Calculated properties

Formula, Space group, System, Theory, Remark, Result
NaCdCO3F, P-6m2, -, DFT (r2SCAN), -, volume 13.1 Å³ per atom
CdAuF5, P-1, -, SevenNet-0 (machine-learned potential), -, ΔHf -1.50 eV/atom
Rb2LiCrI6, P-3m1, -, DFT-PBEsol, -, ΔHf -1.18 eV/atom
Y3Te2Se2, C2/m, -, mBEEF, -, volume 30.2 Å³ per atom
Mn2Zr2CSi2, I4/mmm, -, HSEsol, doubtful, Voigt–Reuss–Hill shear modulus 97.13 GPa; VRH-averaged elastic modulus E 228.3 GPa; elastic constant C11 271.4 GPa; elastic constant C12 49.01 GPa; elastic constant C13 23.49 GPa; elastic constant C33 320.4 GPa
MnFeNi6, P4/mmm, strained +1.2% in shear between [110] and [001], MACE-MPA-0 (machine-learned potential), -, strain energy per atom 0.661 meV/atom; shear stress component 1.562 GPa
Ti2TaSiGe5, C2, -, optB88-vdW, -, electronic DOS in a window of about ±0.2 eV centered on the Fermi energy 0.333 states/eV per atom
NaNiTl2F6, I4/mmm, -, DFT (r2SCAN), -, calculated band gap 0.26 eV